Calculated properties

compound  system  method  result
α-cristobalite SiO2(101) with 4.9 single silanols per nm²  etch step (*O)3SiF + CHF3(g) → (*O)2SiF2 + *OCHF2 (CHF3 breaking the Si-O back bond), 1.63 nm² cell  r2SCAN+rVV10  length of the new Si-F bond in the product 1.56 Å; length of the new O-C bond in the product 1.38 Å
Si(100) 2×1 with both atoms of every dimer bearing one H  etch step (*Si)2(*SiH)SiF + HF(g) → (*Si)(*SiH)SiF2 + *SiH (HF breaking the Si-Si back bond), 1.18 nm² slab cell  r2SCAN+rVV10  length of the new Si-F bond in the product 1.60 Å; length of the new Si-H bond in the product 1.49 Å